Computed values

According to DFT-r2SCAN, cubic GeSi7 (space group P-43m) has a max. principal κ_L (300 K, BTE, r2SCAN) of 68.64 W m⁻¹ K⁻¹.
According to r²SCAN+rVV10, alpha-Ti2Se has a hyperbolic bandwidth of 0.00 eV, a C* (CIE L*C*h) of 3, a CIE L* of 78, an a* (CIE 1976 L*a*b*) of 0.00, a colour coordinate b* of 3 and a lowest plasma energy ħω_p over all polarisations of 1.77 eV.
According to r²SCAN with the gap of HSE06, with independent particles, monoclinic WBiSbO6 (space group C2) has a film k at 248 nm of 0.34 and a film refractive index at 248 nm of 3.03.
At the DFT-r2SCAN level, orthorhombic Zn2Ca2Si3 (space group Cmcm) shows a D_calc of 3.67 g/cm3, an energy relative to the most stable decomposition products of 56 meV per atom, an E_coh of 3.42 eV/atom and a density of states at the Fermi level of 0.20 per eV per atom.
Measurements on TbB2 (P6/mmm) find a density of 8.34 g/cm³ (AlB2 type, calculated from lattice constants). At the DFT-r2SCAN level, AlB2-type terbium diboride shows a D_calc of 8.13 g/cm3, an energy relative to the most stable decomposition products of 17 meV per atom and a density of states at the Fermi level of 0.30 per eV per atom.
At the DFT-r2SCAN level, Ca2Co12P7 (space group P-6) shows a D_calc of 6.72 g/cm3, an energy relative to the most stable decomposition products of -25 meV per atom, an E_coh of 4.66 eV/atom and a density of states at the Fermi level of 0.23 per eV per atom.
According to DFT-r2SCAN, orthorhombic Sn3Cu2La3 (space group Cmcm) has a hyperbolic bandwidth of 0.00 eV, a C* (CIE L*C*h) of 1, a CIE L* of 76, an a* (CIE 1976 L*a*b*) of 0.00, a colour coordinate b* of 1 and a lowest plasma energy ħω_p over all polarisations of 1.57 eV.
According to r²SCAN, from the optical spectrum, tetragonal Ga2CoFe5 (space group P-4m2) has an intraband plasma energy ħω_p of 6.09 eV.
According to DFT-r2SCAN, Sc8As4S3 (space group R-3m) has a calculated energy band gap of 0.0 eV.
According to r²SCAN+rVV10, monoclinic GaSr2GeN (space group P2_1/m) has a rigidity modulus of 38 GPa and an elastic modulus (E) of 92 GPa.
According to DFT-r2SCAN, trigonal Ir2Ru (space group P-3m1) has a magnetic moment of 0.0 μB per atom.
According to DFT-r2SCAN, a (11-1)-oriented monoclinic MgBi4O9 surface (space group P2/c) has a surface formation energy of 0.5 J/m^2.
According to DFT-r2SCAN, orthorhombic ZnCu2SiTe2S2 (space group Fmm2) has a lattice thermal conductivity along the a axis at 300 K from the Boltzmann transport equation with r2SCAN of 5.24 W m⁻¹ K⁻¹, a b-axis κ_l at T = 300 K obtained by solving the BTE with the r²SCAN functional of 5.58 W m⁻¹ K⁻¹, a lattice thermal conductivity along [001] at 300 K obtained by solving the BTE with r2SCAN force constants of 4.31 W m⁻¹ K⁻¹, a r2SCAN BTE mean free path Λ_50 at 50% thermal conductivity accumulation at 300 K of 88.8 nm, a Tr(κ_L)/3 of the isotopically pure material at 300 K (BTE, r2SCAN functional) of 5.13 W m⁻¹ K⁻¹ and a four-phonon (4ph) share of scattering among the phonons responsible for heat transport at 300 K from the Peierls–Boltzmann equation in r2SCAN of 14.8 %.
According to DFT-HSE06, hexagonal Sc2SiTe (space group P6_3/mmc) has a calculated energy band gap of 0.0 eV.
According to DFT-r2SCAN, cubic In2RuLi (space group Fm-3m) has a ρ(300 K) of 11 μΩ·cm.
According to r²SCAN+rVV10, a (310)-oriented orthorhombic Zn2CdMg2Se5 surface (space group Cmc2_1) has a surface formation energy of 0.5 J/m^2.
According to DFT-HSE06, ZnAlPS (space group R3m) has a calculated energy band gap of 3.0 eV.
According to DFT-r2SCAN, a (010)-oriented triclinic AgRbPS3 surface (space group P-1) has a surface formation energy of 0.1 J/m^2.
Experimentally, ZnSnO3 (R3c) has a band gap of 3.4 eV. At the DFT-HSE06 level, LiNbO3-type zinc tin trioxide shows a calculated direct gap E_g^dir of 3.13 eV and a calculated electronic band gap E_g with SOC included of 3.12 eV.
At the DFT-r2SCAN level, rhombohedral RhV8 (space group R-3) shows a rigidity modulus of 49 GPa and an elastic modulus (E) of 136 GPa.
At the r²SCAN+rVV10 level, rhombohedral AlZnAsS (space group R3m) shows a rigidity modulus of 40 GPa and an elastic modulus (E) of 102 GPa.
At the DFT (LDA) level, orthorhombic IrNbGe (space group Pnma) (compare: structure) shows a band gap calculated within the local density approximation of 0.00 eV.
According to DFT-r2SCAN, a (219)-oriented tetragonal Al2Cu3Pd4 surface (space group I4/mmm) has a work function φ of 4.5 eV.
At the DFT-r2SCAN level, orthorhombic Zn2CaO3 (space group Immm) shows a magnetic moment of 0.0 μB per atom.